Al5Mn (space group P21/m), neutral Al self-interstitial (Al_i), supercell size: 36 atoms | DFT-LDA | electronic DOS in a window of about ±0.4 eV centered on the Fermi energy: 0.489 states/eV per atom
AlZn2AgAu4 (space group R-3m), neutral antisite Au on the Zn sublattice (Au_Zn), supercell size: 32 atoms | r2SCAN meta-GGA | electronic DOS in a window of about ±0.4 eV centered on the Fermi energy: 0.255 states/eV per atom
Pd3Se (space group Cmcm), substitutional Br on the Se site (Br_Se), substituted fraction x = 1/8 | DFT (PBEsol) | electronic DOS in a window of about ±0.4 eV centered on the Fermi energy: 0.592 states/eV per atom
Pt12WMg3 (space group P4/mmm) | r2SCAN meta-GGA | electronic DOS in a window of about ±0.4 eV centered on the Fermi energy: 0.659 states/eV per atom